Simulation summary

Task: estimate the DFT (PBEsol) result for V_Al^{0} in Co2Al (space group P-3m1) (36-site supercell).
Answer: maximum host-atom displacement 0.131 Å

Task: estimate the r2SCAN+D3(BJ) result for InAlO3 (space group R32) (remark: doubtful).
Answer: harmonic mean of the directional hole effective masses 1.722 mₑ

Q: What does DFT (PBEsol) give for the (010) surface plane of Al4P3As (space group Cm) (thickness t = 3.9 Å)?
A: The electron affinity (EA) is 3.9 eV.

Q: What does PET-MAD-S 1.6 (machine-learned potential) give for Zn_Si (next to 3 Ni and 6 Pd) in Pd3Ni3GeSi2 (space group P3) (site fraction 1/6)?
A: The ΔE_sub is 0.7 eV.

Task: estimate the DFT (LDA) result for the (100) surface plane of Al2Ga3P5 (space group I-4m2) (thickness t = 7.8 Å).
Answer: electron affinity (EA) 4.4 eV

Task: estimate the PET-OMat-S (machine-learned potential) result for CrFeTe2 (space group Imm2).
Answer: bulk elastic modulus 41 GPa

Task: estimate the HSEsol result for a sheet of MnPtSe2S2.
Answer: electron affinity (EA) 5.4 eV

Task: estimate the DFT (LDA) result for ScInN2 (space group Pmmn).
Answer: static k value 40